Al3B2P5 (Imm2) by WC (remark: doubtful: it includes the strain energy of another functional's geometry) → formation energy -0.36 eV/atom
CoNi$_2$ (C2/c) by MACE-MPA-0 (machine-learned potential) → formation energy 0.00 eV/atom